First-principles data

crystal; space group; method; result
CsRbCoI4; P21/m; r2SCAN+U+rVV10; "dNN(Co–I) 2.60 angstrom; dNN(Rb–I) 3.64 angstrom; dNN(Cs–I) 3.82 angstrom"
TaW3Mo8; Immm; r2SCAN; "nearest-neighbour Mo–Mo distance 2.71 angstrom; dNN(W–Mo) 2.74 angstrom; dNN(Ta–Mo) 2.75 angstrom"
ScHfPt6; P4/mmm; r2SCAN; "dNN(Hf–Pt) 2.82 angstrom; nearest-neighbour Pt–Pt distance 2.82 angstrom; dNN(Sc–Pt) 2.82 angstrom"
Rb2NpS2Cl2; I4/mmm; r2SCAN+rVV10; "dNN(Np–S) 2.61 angstrom; dNN(Np–Cl) 2.74 angstrom; dNN(Rb–Cl) 3.25 angstrom"
NbNi2B2; Cmc21; r2SCAN; "nearest-neighbour B–B distance 1.80 angstrom; dNN(Ni–B) 2.04 angstrom; dNN(Nb–B) 2.48 angstrom"
TiVO4; P21/c; r2SCAN+U; "dNN(V–O) 1.77 angstrom; dNN(Ti–O) 1.85 angstrom"
NiCu3; Pmmn; r2SCAN; "nearest-neighbour Cu–Cu distance 2.48 angstrom; dNN(Ni–Cu) 2.49 angstrom"
CuZn13; C2/m; r2SCAN; "nearest-neighbour Zn–Zn distance 2.49 angstrom; dNN(Cu–Zn) 2.55 angstrom"
SrNiZn2Ga; Imm2; r2SCAN; "dNN(Ni–Ga) 2.43 angstrom; nearest-neighbour Zn–Zn distance 2.46 angstrom; dNN(Sr–Ni) 3.30 angstrom"
C11H12O4; P-1; r2SCAN+rVV10; "dNN(C–H) 1.08 angstrom; dNN(C–O) 1.23 angstrom; nearest-neighbour C–C distance 1.35 angstrom"
CeNpS3; Pnma; r2SCAN; "dNN(Np–S) 2.83 angstrom; dNN(Ce–S) 2.85 angstrom"
ZrNb5Mo6; Immm; r2SCAN; "dNN(Nb–Mo) 2.76 angstrom; dNN(Zr–Mo) 2.82 angstrom"
Zr3MnNi8; R3m; r2SCAN; "nearest-neighbour Ni–Ni distance 2.38 angstrom; dNN(Zr–Ni) 2.71 angstrom; dNN(Mn–Ni) 2.73 angstrom"
Pt4B3; C2/c; r2SCAN; dNN(Pt–B) 2.10 angstrom
Ba3U2SnS9; P-3m1; r2SCAN+rVV10; "dNN(U–S) 2.56 angstrom; dNN(Sn–S) 2.58 angstrom; dNN(Ba–S) 3.59 angstrom"
YSc2AlS6; R3; r2SCAN; "dNN(Al–S) 2.44 angstrom; dNN(Sc–S) 2.53 angstrom; dNN(Y–S) 2.66 angstrom"